Simulation summary

orthorhombic MoVS<sub>4</sub> (Pmmn), two-dimensional crystal, 1 layer
functional: DFT-LDA
cleavage energy: 0.37 J/m^2

CrB-type NiB(0 0 1) surface, 7.4 Å film
functional: DFT (PBEsol)
γ<sub>surf</sub>: 2.84 J/m^2

cubic ordered Mg<sub>0.75</sub>Zn<sub>0.25</sub>O (Pm-3m)
functional: DFT (PBE)
ρ<sub>calc</sub>: 4.306 g cm⁻³
mean nearest-neighbour distance: 2.136 Å
cell length a: 4.273 Å
Zn–neighbour distance averaged over the 6 closest atoms: 2.136 Å
Mg–neighbour distance averaged over the 6 closest atoms: 2.136 Å

hexagonal NbWSe<sub>4</sub> (P-6m2)
functional: r2SCAN meta-GGA
mean density of states in a window of roughly ±0.4 eV centred on E<sub>F</sub>: 0.395 states/eV per atom

monoclinic In<sub>3</sub>Ga<sub>2</sub>AlP<sub>6</sub> (Pm)
functional: PET-OMat-S (machine-learned potential)
polycrystalline P-wave velocity: 5.366 km/s
transverse elastic wave velocity in the polycrystal: 3.010 km/s
Debye temperature (elastic): 348.1 K

orthorhombic CaSrZr<sub>2</sub>O<sub>6</sub> (Amm2)
functional: BLYP
remark: doubtful
m<sub>h</sub>* (harmonic average over directions): 1.712 m_0

tetragonal rutile SnO<sub>2</sub>(0 0 1) surface, 4.8 Å film
functional: DFT (PBEsol)
EA: 5.76 eV
experiment: SnO2 (P42/mnm): electron affinity 4.8 eV

monoclinic CaMg<sub>3</sub>Cl<sub>8</sub> (C2/m)
functional: r2SCAN+rVV10
heat of formation: -2.35 eV/atom

3C-SiC(1 1 0) surface (F-43m), 9.2 Å film, hydrogen-capped
functional: DFT-LDA
z<sub>max</sub> − z<sub>min</sub> of the non-H nuclei in the slab: 7.647 Å
minimum interatomic distance excluding H atoms: 1.859 Å

rhombohedral CaCN<sub>2</sub>(11-20) surface (R-3m), 3.7 Å film
functional: DFT (PBE)
EA: 1.96 eV

CoCuAl3 (P3m1), (11-20) surface, 4.0 Å film
functional: DFT (PBEsol)
mean nearest-neighbour distance: 2.398 Å
z<sub>max</sub> − z<sub>min</sub> of the slab's atomic positions: 2.302 Å
minimum interatomic distance: 2.353 Å

monoclinic ordered MoS<sub>0.5</sub>Se<sub>1.5</sub> (C2/m), two-dimensional crystal, 1 layer
functional: DFT-LDA
cleavage energy: 0.32 J/m^2

rhombohedral GaAlO<sub>3</sub> (R32)
functional: MACE-MPA-0 (machine-learned potential)
elastic stiffness constant C<sub>44</sub>: 105.0 GPa
Poisson's ratio (Hill): 0.277
polycrystalline P-wave velocity: 8.581 km/s
transverse elastic wave velocity in the polycrystal: 4.763 km/s
Debye temperature (elastic): 750.1 K

tetragonal LaAlO<sub>3</sub>(1 0 0) surface (I4/mcm), 8.1 Å film
functional: PBEsol+D3
remark: doubtful: it includes the strain energy of another functional's geometry
γ<sub>surf</sub>: 1.92 J/m^2

orthorhombic Li<sub>2</sub>PNO<sub>2</sub> (Cmc2<sub>1</sub>), Ge<sub>P</sub> defect, 1 in 6
functional: PW91
net spin magnetisation per cell: 1 μB
max. atomic spin moment m<sub>s</sub>: 0.222 μB

orthorhombic W<sub>2</sub>MoSi<sub>6</sub> (C222), V<sub>Si</sub><sup>0</sup> defect (next to 3 Mo, 5 Si and 2 W), 36-atom cell, from the pure elements
functional: DFT (PBE)
E<sub>f</sub>: 0.98 eV

cubic Nb<sub>3</sub>Sn
functional: r2SCAN meta-GGA
remark: doubtful: the average over energy may be far from the value at the Fermi level itself, and can even change the other way
mean density of states in a window of roughly ±0.4 eV centred on E<sub>F</sub>: 1.009 states/eV per atom

trigonal In<sub>2</sub>BAs<sub>3</sub> (P3m1), Sn<sub>B</sub> defect, under +3% of biaxial strain in the (0001) plane (on the ordered crystal's own axes), 1 in 4
functional: DFT (PBE)
remark: doubtful: the cells may differ in a second way, such as a distortion that only some of them made, so their differences needn't come from the stated change
mean density of states in a window of roughly ±0.4 eV centred on E<sub>F</sub>: 0.126 states/eV per atom

HfTiSe2Te2 (Pm), sheet, 1 layer
functional: r2SCAN+D3(BJ)
mean density of states in a window of roughly ±0.2 eV centred on E<sub>F</sub>: 0.281 states/eV per atom

WP2 (Cmc21)
functional: DFT (PBE)
mean density of states in a window of roughly ±0.2 eV centred on E<sub>F</sub>: 0.185 states/eV per atom

trigonal InGaAlN<sub>3</sub> (P3m1), Cd<sub>Al</sub> defect, 1 in 4
functional: TPSS
remark: doubtful: the moment doesn't fit the electron count, so bands are partly filled on this k-mesh
calculated largest E<sub>g</sub> near the Fermi energy: 0.532 eV
calculated E<sub>LUMO</sub> − E<sub>HOMO</sub>: 0.000 eV

Mo3CrN4 (P-3m1), (10-10) surface, 12.3 Å film
functional: r2SCAN meta-GGA
remark: doubtful
mean density of states in a window of roughly ±0.2 eV centred on E<sub>F</sub>: 0.558 states/eV per atom

orthorhombic ordered Sn<sub>0.5</sub>Ge<sub>0.5</sub>Se (Pmc2<sub>1</sub>), two-dimensional crystal, 2 layers
functional: HSE06@PBE
calculated bandgap energy: 1.30 eV

alpha-WO<sub>3</sub> (P4/nmm), O<sub>i</sub><sup>0</sup> defect, 32-atom cell, O-rich
functional: RPBE
remark: doubtful: it includes the strain energy of another functional's geometry
E<sub>f</sub>: 3.59 eV